- Y6CrIn2N3 in C2/m: PBEsol average distance from In to its 12 nearest neighbors 3.351 Å, average distance from Cr to its 12 nearest neighbors 3.353 Å
- Al3In5 in Amm2: PBEsol average distance from In to its 12 nearest neighbors 3.173 Å